DFT results

rhombohedral WSc6O12 (R-3, No. 148), neutral Sc monovacancy, Sc-rich chemical potentials | DFT (r2SCAN) | defect formation enthalpy ΔHf 13.1 eV
Nb3GaC2 (P63/mmc), neutral Ga vacancy, Ga-rich | DFT (r2SCAN) | defect formation enthalpy ΔHf 2.6 eV
cubic Cu2Zr4N (Fd-3m, No. 227), neutral N monovacancy, N-rich chemical potentials | DFT (r2SCAN) | defect formation enthalpy ΔHf 4.8 eV
orthorhombic Pd4Ca2Ge3 (Cmce, No. 64), neutral Ca monovacancy, Ca-rich chemical potentials | DFT (r2SCAN) | defect formation enthalpy ΔHf 2.7 eV
monoclinic Sn2Cd2AsP3 (C2, No. 5), neutral Cd monovacancy, Cd-rich chemical potentials | r2SCAN+rVV10 | defect formation enthalpy ΔHf 2.7 eV
BiNbO4 (Cmc21), neutral Nb vacancy, Nb-rich | DFT (r2SCAN) | defect formation enthalpy ΔHf 13.2 eV
scheelite-type ReNaO4, neutral O monovacancy, O-rich chemical potentials | r2SCAN+rVV10 | defect formation enthalpy ΔHf 4.4 eV
tetragonal Al5FeY (P4/mmm, No. 123), neutral Fe monovacancy, Fe-rich chemical potentials | DFT (r2SCAN) | defect formation enthalpy ΔHf 1.7 eV